crystal  symmetry  system  theory  result  experiment
MgSeO3·3H2O  P2_13, cubic  -  r2SCAN  E_f -1.28 eV per atom  -
La3CuSiS7  P6_3, hexagonal  P incorporated on the S sublattice (PS)  the study of a defect (r²SCAN, against HSE06's band edges)  defect formation energy for a midgap Fermi level, minimized over the allowed atomic chemical potentials 1.24 eV; photon energy at the acceptor emission maximum 1.25 eV; classical energy barrier to non-radiative capture at the defect 0.70 eV  -
Ta4GeC2Sb2  P6_3/mmc, hexagonal  -  r2SCAN  E_f -0.42 eV per atom  -
AuGa31As8P24  R3m, rhombohedral  -  r²SCANh  magnetization M 0.00 μ_B/atom  -
lanthanum (La)  Fm-3m, cubic  -  PBEsol  ρ 6.69 g/cm³; E_compound − E_competing phases 58 meV atom⁻¹; DOS at the Fermi level 1.70 per eV per atom  La (phase not stated): density 6.15 g/cm³ (293 K, one allotrope, not named)
LiCu5As2Se8  P-4, tetragonal  -  r2SCAN  mean atomic volume 21.6 Å³/atom  -
PbTi8Ge15O48  P1, triclinic  (110) face  r2SCAN  specific surface energy 0.67 J m-2  -
Na3C26(BH4)2  P1, triclinic  -  r²SCAN+rVV10  E_f -0.12 eV per atom  -
Cu11As  P-3m1  (10-11) surface  r2SCAN  specific surface energy 1.40 J m-2  -
NaTaSeS  P6_3mc, hexagonal  -  r²SCAN+rVV10  mean atomic volume 18.6 Å³/atom  -
W2SbAs3S4  Pc, monoclinic  -  HSE06+D3  theoretical direct band gap 1.13 eV; theoretical E_g (with SOC) 0.86 eV; ρ 7.14 g/cm³; E_compound − E_competing phases 67 meV atom⁻¹  -
SiSe2  P21/c  -  r2SCAN  G-modulus 8 GPa; Young's modulus 18 GPa  -
Ca8Mn15BeP16  P1  -  r2SCAN  ρ 3.56 g/cm³; E_compound − E_competing phases 7 meV atom⁻¹; cohesive energy per atom 4.05 eV per atom  -
LiBa4B3N6  Im-3m  -  r²SCAN+rVV10  mean atomic volume 17.1 Å³/atom  -
Ba2SrAs4  Fdd2  -  r²SCAN+rVV10  ρ 5.01 g/cm³; E_compound − E_competing phases 7 meV atom⁻¹; cohesive energy per atom 3.85 eV per atom  -
Cs2PbTe2  Ibam, orthorhombic  -  G0W0 from r²SCAN  theoretical direct–fundamental quasiparticle gap difference (G₀W₀, electron–hole interaction neglected) 0.00 eV  -
BPSeS2  P-1  -  the study of doping limits (r²SCAN+rVV10, against HSE06's band edges)  p-type pinning energy relative to the VBM -0.33 eV; depth of the n-type pinning level below the bottom of the conduction band 0.78 eV  -
La3N4H3  Fm-3m, cubic  -  r2SCAN  bulk elastic modulus 103 GPa  -
Zr3Ge  P4_2/n, tetragonal  (110) face  r2SCAN  r²SCAN ΔE_ads(H) -0.99 eV  -
Al3NbO4(PO4)2  P31  -  r2SCAN  E_f -2.90 eV per atom  -
LiAlCr2V2O8  Imm2, orthorhombic  double counting: following, kelvin: 600, wavelength: 633  r²SCAN+DMFT at 600 K with a U on the anions, paramagnetic, at long wavelengths  static electronic refractive index (DFT+DMFT) 1.91  -
Sc2Te3  R-3  (11-23) surface  the study of adsorption in HSE06+D4 (starting from r²SCAN's structures)  E_ads of CO (HSE06+D4) -0.77 eV  -
Pt4Zn3Ge4  R-3m, rhombohedral  -  r2SCAN  E_f -0.41 eV per atom  -
ScGeTe3  R-3, rhombohedral  -  vdW-DF3-opt2  magnetization M 0.00 μ_B/atom  -
Y4As2Te3  P-3m1, trigonal  -  r²SCAN+rVV10  ρ 5.51 g/cm³; E_compound − E_competing phases 103 meV atom⁻¹; cohesive energy per atom 5.09 eV per atom  -
lithium niobite (LiNbO2)  R3m, rhombohedral  -  r2SCAN  magnetization M 0.00 μ_B/atom  -
CNS2F5  P-1, triclinic  (100) face  r²SCAN+rVV10  specific surface energy 0.12 J m-2  -
magnesite (MgCO3)  R-3c  -  HSE06  magnetization M 0.00 μ_B/atom  -
Bi25VO40  C2, monoclinic  -  the study of doping limits (r²SCAN, against HSE06's band edges)  depth of the n-type pinning level below the bottom of the conduction band 0.73 eV; p-type pinning energy relative to the VBM 1.37 eV  -
D019 Fe3Sn  -  -  r2SCAN  maximum atomic magnetic moment μ_max 2.78 μ_B; μ_0M 1.64 T; absolute spin polarisation at the Fermi level 31 %; energy by which FM order is favored over the best competing order 49 meV per magnetic atom  ordered moment 2.27 μB (D0_19, for Fe, 77 K), saturation magnetisation 1.48 T (300 K)
Cu2Cd2O5  P4_2/m, tetragonal  -  r2SCAN  E_f -0.82 eV per atom  -
AlMoO4  C2/m  -  r2SCAN  magnetization M 0.00 μ_B/atom  -